DFT results

Sn5O6 (P21/c) was studied in rev-vdW-DF2, where its a-axis lattice constant equals 13.73 Å, its b-axis length equals 4.914 Å, its c-axis lattice parameter equals 5.846 Å, its density ρ equals 5.809 g/cc, its avg. NN distance rNN equals 2.093 Å and its ∠(a, c) of the conventional cell equals 91.90 deg.
Cd5Zn3SSe7 (R3m) was studied in GGA-PBEsol, where its a-axis lattice constant equals 4.152 Å, its c-axis lattice parameter equals 82.16 Å, its density ρ equals 5.455 g/cc and its avg. NN distance rNN equals 2.521 Å.
Within GGA-PBE, Tm2Ni3B6 (Cmmm, orthorhombic) is found to have an a-axis lattice constant of 7.657 Å, a b-axis length of 8.598 Å and a c-axis lattice parameter of 3.442 Å.
Within rev-vdW-DF2, β-SnS (Cmcm) (-1.6% uniaxial strain along [001]) is found to have an a-axis lattice constant of 4.118 Å, a b-axis length of 11.54 Å, a c-axis lattice parameter of 4.036 Å, a density ρ of 5.222 g/cc, an avg. NN distance rNN of 2.607 Å and a distance from sulfur to the closest atom in its first coordination shell of 2.607 Å. In the lab, unstrained SnS (herzenbergite, Pnma) shows a density of 5.22 g/cm³.
Within LDA, Cu2InAlO4 (C2/m, monoclinic) (-1.6% uniaxial strain along [010]) is found to have an a-axis lattice constant of 11.44 Å, a b-axis length of 2.974 Å, a c-axis lattice parameter of 5.401 Å, a density ρ of 6.078 g/cc, an avg. NN distance rNN of 1.868 Å and a distance from oxygen to the closest atom in its first coordination shell of 1.819 Å.
Within GGA-PBE, SiO2 (P6322, hexagonal) is found to have an a-axis lattice constant of 5.113 Å, a c-axis lattice parameter of 8.629 Å, a density ρ of 2.043 g/cc, an avg. NN distance rNN of 1.620 Å, a distance from silicon to the closest atom in its first coordination shell of 1.615 Å and a maximum first-shell bond length around silicon of 1.624 Å. In the lab, it shows a = 5.01 Å (β-tridymite (intermediate)). In the lab, SiO2 (amorphous, fused quartz glass) shows a density of 2.2 g/cm³ (293 K).
Within GGA-PBE, ZrSn2GeSi2N8 (Pm, monoclinic) (-3% uniaxial strain along [001]) is found to have an a-axis lattice constant of 8.368 Å, a b-axis length of 3.211 Å, a c-axis lattice parameter of 8.211 Å, a density ρ of 4.842 g/cc, an avg. NN distance rNN of 1.853 Å and a distance from germanium to the closest atom in its first coordination shell of 1.838 Å.
Within GGA-PBEsol, Sn3C2Ge (P3m1) (at 12 GPa) is found to have an a-axis lattice constant of 3.383 Å, a c-axis lattice parameter of 20.86 Å, a density ρ of 7.274 g/cc, an avg. NN distance rNN of 2.241 Å, a distance from tin to the closest atom in its first coordination shell of 2.093 Å and a maximum first-shell bond length around tin of 3.383 Å.